Simulation summary

Task: estimate the DFT-PBEsol result for cubic MgZn3Te4 (space group P-43m) ((110) in-plane biaxial strain of +1.5%) (remark: without LO-TO splitting).
Answer: top zone-centre optical mode 260 cm⁻¹

Q: What does hybrid DFT (HSE06) give for orthorhombic AlMo5 (space group Cmmm)?
A: The softest optical mode frequency at q = 0 (negative if unstable) is 160.5 cm⁻¹.

Task: estimate the hybrid DFT (HSE06) result for monoclinic Ca2PbSnO6 (space group P2_1/c).
Answer: effective mass of electrons 0.42 m0

Q: What does DFT (LDA) give for tetragonal Cs5AuS2Se (space group P4/mmm)?
A: The ΔEf is -1.01 eV per atom.